## Al2Cu2TeSe3 [C2, monoclinic]
AMSET without the carriers' screening of phonons (r2SCAN's bands fitted to HSE06's, with spin-orbit coupling) results
share of polar phonons in the pure crystal's scattering of holes at 600 K: 97 %
ratio of the best axis's peak power factor with holes at 600 K by AMSET to the worst axis's at that doping: 1.2
peak power factor with holes at 600 K by AMSET along the best axis: 17.3 μW/(cm K²)
conductivity with 10¹⁹ holes per cm³ at 600 K by AMSET: 23 S/cm
mobility with 10¹⁹ holes per cm³ at 600 K by AMSET: 14 cm²/(V s)